Computed values

Within DFT (r2SCAN), ZnAl2Se4 in Fd-3m is found to have a formation energy of -0.95 eV/atom.

A Te-on-As substitution in cadmium diarsenide in I4122, No. 98 (growth conditions giving the lowest defect formation energy) was studied in r²SCAN+rVV10 with HSE06 band edges (remark: further charges may be stable), where its midgap formation energy equals 0.68 eV.

Within hybrid DFT (HSE06), the (110) surface of Cu2Ga2TeSe3 in C2, No. 5 (terminated by Te over Ga, from the bulk band edges) is found to have a conduction band minimum below the vacuum level of 4.04 eV.

The (001) surface of Zr-Nb compound ZrNb5 in Cmmm, No. 65 (terminated by 3 Nb over ZrNb2) was studied in DFT (r2SCAN), where its WF equals 4.58 eV.

Dilute-limit Bi incorporation in manganese carbide Mn23C6 in Fm-3m, No. 225 was studied in DFT (r2SCAN) (remark: it replaces Mn; with a chemical potential of -0.07 eV for the replaced atom), where its enthalpy of solution from the pure element equals 2.26 eV.

The (11-1) surface of C12H12CdI2N6 in P-1, No. 2 (terminated by 2 H over 2 H and C2I, from the bulk band edges) was studied in r²SCAN+rVV10, where its conduction band minimum below the vacuum level equals 4.27 eV.

The (110) surface of cubic zirconium oxysulfide (terminated by S over ZrOS) was studied in DFT (r2SCAN), where its half the trace of the surface stress tensor (tensile positive) equals 1.0 N/m.

A self-trapped hole (STH) in InSiTe3 in P-31m, No. 162 was studied in r²SCAN+rVV10 (remark: no self-trapped carrier was found), where its trapping energy E_trap equals 0.00 eV.